Computed values

At the r²SCAN+rVV10 level, ordered Rb0.5Li0.5Cl (space group Cmcm) shows a quadrupole coupling size (Li) of 0.036 MHz and a highest NQR line (Li) of 0.018 MHz.